Simulation summary

At the HSEsol level, Al<sub>3</sub>AsP<sub>2</sub> (space group No. 156) shows a calculated band gap of 1.95 eV.

According to HSE06@PBE, a sheet of Mg4I5Br3 (+4.5% biaxial strain in its plane) has a calculated band gap of 4.71 eV.

According to r²SCAN, GeO<sub>8</sub>Si<sub>2</sub>Sn (space group No. 6) (+0.8% uniaxial strain parallel to [001]) has a calculated band gap of 3.12 eV.

According to HSEsol, Al<sub>3</sub>BN<sub>6</sub>Y<sub>2</sub> (space group No. 8) (under an applied pressure of 6 GPa) has a calculated band gap of 3.24 eV.

Experimentally, ZnSe0.5Te0.5 (alloy, F-43m) has a band gap of 2.12 eV. According to r²SCAN, SeTeZn<sub>2</sub> (space group No. 160) has a calculated band gap of 1.05 eV.

At the r²SCAN level, cubic perovskite CaHfO<sub>3</sub> (space group No. 221) shows a calculated band gap of 4.28 eV.

At the HSE06 level, Cd3ZnS3Se (space group R3m) (+0.8% biaxial strain in the (10-10) plane) shows a calculated band gap of 2.10 eV.

At the PBEsol level, AgSTeY (space group No. 25) (+1% isotropic strain within the (001) plane) shows a calculated band gap of 0.20 eV.

At the HSE06 level, an ultrathin sheet of B<sub>2</sub>NP (+0.8% uniaxial strain along the shortest lattice vector) shows a calculated band gap of 2.86 eV.

According to GLLB-SC, Mg2STe (space group P4/mmm) has a calculated band gap of 2.66 eV.

According to LAK, Mn3NiCu2Al6 (space group P2/m) (at 4.5 GPa) has a calculated band gap of 0.00 eV.

At the PBEsol level, P<sub>8</sub>Si<sub>3</sub>Sn<sub>3</sub> (space group No. 174) (under an applied pressure of 1 GPa) shows a calculated band gap of 0.00 eV.

At the HSE06 level, Co<sub>2</sub>MgO<sub>3</sub> (space group No. 156) shows a calculated band gap of 2.22 eV.

In the lab, unstrained InSb (cubic, F-43m) shows a band gap of 0.18 eV (300 K). At the PBE+D3(BJ) level, zinc-blende InSb (+2% uniaxial strain parallel to [001]) shows a calculated band gap of 0.00 eV.

According to PBEsol, O<sub>8</sub>SiSn<sub>6</sub> (space group No. 186) has a calculated band gap of 1.83 eV.

At the LDA level, spinel ZnIn2O4 (space group Fd-3m) shows a calculated band gap of 1.20 eV.